1. gas-phase dissociative electron attachment e⁻ + Ti(SiH3)(OMe)3 → Ti(SiH3)(OMe)2 + OCH3⁻: B2GP-PLYP-D3(BJ)//ωB97X-D3(BJ) (remark: not checked against measurements) thermochemical threshold at 0 K 3.05 eV
2. gas-phase dissociative ionization e⁻ + ZnH(SiMe3) → Zn(SiMe3)⁺ + H + 2 e⁻: PBE0-D3(BJ)//ωB97X-D3(BJ) (remark: not checked against measurements) thermochemical threshold at 0 K 8.96 eV
3. reaction FeBr(CO)2(g) + e⁻ → FeBr(CO)⁻(g) + CO(g): CCSD(T)//ωB97X-D3(BJ) (remark: not checked against measurements; a ground state's spin is unsure) thermochemical threshold at 0 K -0.97 eV
4. gas-phase dissociative ionization e⁻ + Fe(CO)3(NMe3) → Fe(CO)2(NMe3) + CO⁺ + 2 e⁻: ωB97M-V//ωB97X-D3(BJ) (remark: not checked against measurements; spin-contaminated) thermochemical threshold at 0 K 15.60 eV
5. the gas-phase dissociative ionization e⁻ + SiF3Cl → SiF2Cl⁺ + F + 2 e⁻: CCSD(T)//ωB97X-D3(BJ) (remark: not checked against measurements) thermochemical threshold at 0 K 15.49 eV
6. gas-phase dissociative ionization e⁻ + Ti(NEtMe) → Ti + NEtMe⁺ (rearranged) + 2 e⁻: r2SCAN-D4//ωB97X-D3(BJ) (remark: not checked against measurements; a ground state's spin is unsure) thermochemical threshold at 0 K 8.82 eV
7. gas-phase electron-impact dissociative ionization SnH2(C2H4) + e⁻ → SnH2⁺ (weakly bound complex) + C2H4 + 2e⁻: CCSD(T)//ωB97X-D3(BJ) (remark: not checked against measurements) thermochemical threshold at 0 K 8.25 eV
8. gas-phase dissociative ionization e⁻ + ZnEt(NHMe) → Zn(NHMe)⁺ + C2H5 + 2 e⁻: PBE0-D3(BJ)//ωB97X-D3(BJ) (remark: not checked against measurements; a ground state's spin is unsure) thermochemical threshold at 0 K 10.47 eV
9. dissociative electron capture by Ni(OAc) in the gas phase to form Ni⁻ and OAc: CCSD(T)//ωB97X-D3(BJ) (remark: not checked against measurements) thermochemical threshold at 0 K 3.10 eV
10. gas-phase dissociative electron attachment e⁻ + Mo(NtBu)2H2 → Mo(NtBu)2H⁻ + H: ωB97M-V//ωB97X-D3(BJ) (remark: not checked against measurements; a ground state's spin is unsure) thermochemical threshold at 0 K 1.65 eV
11. Cr(CO)2⁻ + CO⁺ ion-pair channel of gas-phase Cr(CO)3 under electron impact: B2GP-PLYP-D3(BJ)//ωB97X-D3(BJ) (remark: not checked against measurements; a ground state's spin is unsure) thermochemical threshold at 0 K 14.65 eV
12. the gas-phase ion-pair formation e⁻ + GaOF → GaO⁺ + F⁻ + e⁻: r2SCAN-D4//ωB97X-D3(BJ) (remark: not checked against measurements) thermochemical threshold at 0 K 11.31 eV
13. gas-phase dissociative ionization e⁻ + MoO2MeCl → MoO2Cl + CH3⁺ + 2 e⁻: B2GP-PLYP-D3(BJ)//ωB97X-D3(BJ) (remark: not checked against measurements) thermochemical threshold at 0 K 12.82 eV
14. dissociative electron attachment to gas-phase CuCl(OH) forming OH⁻ and CuCl: r2SCAN-D4//ωB97X-D3(BJ) (remark: not checked against measurements; the double hybrid and the other functionals disagree) thermochemical threshold at 0 K 1.43 eV
15. the gas-phase ion-pair formation e⁻ + GaMe2(O2CH) → GaMe(O2CH)⁺ + CH3⁻ + e⁻: B2GP-PLYP-D3(BJ)//ωB97X-D3(BJ) (remark: not checked against measurements) thermochemical threshold at 0 K 10.00 eV
16. the gas-phase dissociative electron attachment e⁻ + SnClBr2 → SnBr2 + Cl⁻: CCSD(T)//ωB97X-D3(BJ) (remark: not checked against measurements) thermochemical threshold at 0 K -1.65 eV
17. gas-phase CO⁺ production via e⁻ + HNCO → CO⁺ + NH + 2e⁻, parent molecule: isocyanic acid: B2GP-PLYP-D3(BJ)//ωB97X-D3(BJ) (remark: this method's mean absolute error is over its lab check's limit) thermochemical threshold at 0 K 17.82 eV
18. reaction Mo(C4H6)(CO)(g) + e⁻ → Mo(C4H6)⁻(g) + CO(g), ligand: butadiene: CCSD(T)//ωB97X-D3(BJ) (remark: not checked against measurements; some of this molecule's thresholds have a large triples correction; a ground state's spin is unsure) thermochemical threshold at 0 K 1.48 eV
19. reaction CH2FCF3(g) + e⁻ → CF3CH2(g) + F⁻(g), parent molecule: 1,1,1,2-tetrafluoroethane: ωB97M-V//ωB97X-D3(BJ) (remark: not checked against measurements) thermochemical threshold at 0 K 1.39 eV
20. gas-phase dissociative ionization e⁻ + InCl(OEt) → In(OEt)⁺ + Cl + 2 e⁻: ωB97M-V//ωB97X-D3(BJ) (remark: not checked against measurements) thermochemical threshold at 0 K 10.22 eV
21. gas-phase dissociative ionization e⁻ + RhCp(CO)(OH2) → RhCp(CO)⁺ + H2O + 2 e⁻: ωB97M-V//ωB97X-D3(BJ) (remark: not checked against measurements) thermochemical threshold at 0 K 7.48 eV
22. gas-phase dissociative electron attachment e⁻ + YEtCl2 → YCl2⁻ + C2H5: PBE0-D3(BJ)//ωB97X-D3(BJ) (remark: not checked against measurements) thermochemical threshold at 0 K 1.35 eV
23. dissociative electron ionization of gaseous Li(allyl) to Li⁺, an allyl radical and 2 electrons: r2SCAN-D4//ωB97X-D3(BJ) (remark: not checked against measurements) thermochemical threshold at 0 K 7.36 eV
24. gas-phase DEA reaction CBrI + e⁻ → CBr⁻ + I: CCSD(T)//ωB97X-D3(BJ) (remark: not checked against measurements) thermochemical threshold at 0 K 0.53 eV
25. gas-phase dissociative ionization e⁻ + WO(OMe)2 → W(OMe)2 + O⁺ + 2 e⁻: r2SCAN-D4//ωB97X-D3(BJ) (remark: not checked against measurements; a ground state's spin is unsure) thermochemical threshold at 0 K 21.51 eV
26. the gas-phase dissociative ionization e⁻ + GeMe3Et → GeMe2Et + CH3⁺ + 2 e⁻: PBE0-D3(BJ)//ωB97X-D3(BJ) (remark: not checked against measurements) thermochemical threshold at 0 K 13.33 eV
27. the gas-phase dissociative electron attachment e⁻ + SnMe(OH)3 → SnMe(OH)2 + OH⁻: B2GP-PLYP-D3(BJ)//ωB97X-D3(BJ) (remark: not checked against measurements) thermochemical threshold at 0 K 2.16 eV
28. gas-phase dissociative ionization e⁻ + NiH(acac) → Ni(acac)⁺ + H + 2 e⁻, acac: acetylacetonato: ωB97M-V//ωB97X-D3(BJ) (remark: not checked against measurements) thermochemical threshold at 0 K 9.61 eV
29. the gas-phase dissociative ionization e⁻ + CFCl2 → CCl2 + F⁺ + 2 e⁻: PBE0-D3(BJ)//ωB97X-D3(BJ) (remark: not checked against measurements) thermochemical threshold at 0 K 21.77 eV
30. gas-phase DEA reaction CrO2F + e⁻ → CrO2⁻ + F: PBE0-D3(BJ)//ωB97X-D3(BJ) (remark: not checked against measurements; the double hybrid and the other functionals disagree) thermochemical threshold at 0 K 2.23 eV
31. gas-phase ion-pair formation e⁻ + AsH2(vinyl) → AsH(vinyl)⁺ + H⁻ + e⁻: r2SCAN-D4//ωB97X-D3(BJ) (remark: not checked against measurements) thermochemical threshold at 0 K 10.43 eV
32. the gas-phase ion-pair formation e⁻ + InMe(vinyl) → InMe⁺ + C2H3⁻ + e⁻: ωB97M-V//ωB97X-D3(BJ) (remark: not checked against measurements) thermochemical threshold at 0 K 8.16 eV